Simulation summary

1. SiClN(CH3)2* dissociation into N(CH3)2* and SiCl* on the Co/Si-terminated CoSi2(110) surface: rev-vdW-DF2 N-Si distance in the transition state (breaking bond) 2.81 Å, magnitude of the transition state's imaginary frequency (rigid slab) 54 cm-1, net Bader charge on the adsorbate in the transition state -0.61 e, zero-point correction to the forward barrier -0.03 eV